Simulation summary

Crystal  Space group  Case  Theory  Remark  Result
CoPdAu2In  P3m1  Ag substituting for In, 1 in 6  DFT-PBEsol  doubtful  substitution energy E_sub 1.13 eV
Ge3Bi2Te6  P1, no. 1  -  v2-sregTM  -  electronic density of states near the Fermi level (within about 0.4 eV) 0.257 states/eV per atom
ordered BaPt3Sn0.5Ge0.5  C2/m, no. 12  neutral hydrogen at an interstitial site (H_i), calculated in a cell of 30 atoms  DFT-r2SCAN  -  largest atomic shift in the host crystal 0.171 Å
Li9SbAs2  Immm, no. 71  -  DFT-r2SCAN  -  static dielectric constant 23.2